| Formula | Space group | System | Functional | Result |
|---|---|---|---|---|
| Ni3 Si1 | I4/mmm | in the Ni₃Ge lattice | DFT (PBEsol) | density of states N(E) averaged over approximately EF ± 0.2 eV 0.711 states/eV per atom; average vF 3.337 10⁵ m/s; highest spin moment of any atom 0.000 Bohr magnetons; intraband plasma frequency ωp (isotropic average) 5.055 eV; in-plane Drude plasma frequency 4.194 eV; ωp ∥ c 6.440 eV |
| Ba2 In1 Ni2 | R3̄m | under 4 GPa pressure | DFT-LDA | density of states N(E) averaged over approximately EF ± 0.2 eV 1.042 states/eV per atom |
| Al2 As3 Ga3 N2 | R3m | - | r²SCAN+D4 | density of states N(E) averaged over approximately EF ± 0.2 eV 0.089 states/eV per atom |
| Ti2MoGa | P4/mmm | - | HSE06 hybrid DFT | density of states N(E) averaged over approximately EF ± 0.2 eV 0.428 states/eV per atom; average vF 4.787 10⁵ m/s |
| C2 Mo2 V1 | R3̄m | - | MS1 | density of states N(E) averaged over approximately EF ± 0.2 eV 0.507 states/eV per atom |
| C2 Hf4 S1 Zn1 | P6̄m2 | - | r2SCAN meta-GGA | density of states N(E) averaged over approximately EF ± 0.2 eV 0.429 states/eV per atom |
| Lu2PdAg | P4/mmm | - | WC | density of states N(E) averaged over approximately EF ± 0.2 eV 0.662 states/eV per atom; average vF 5.824 10⁵ m/s |
| Ir2 Mo1 V1 | P4/mmm | in the NbVIr₂ lattice | optB88-vdW | density of states N(E) averaged over approximately EF ± 0.2 eV 0.955 states/eV per atom; average vF 4.084 10⁵ m/s |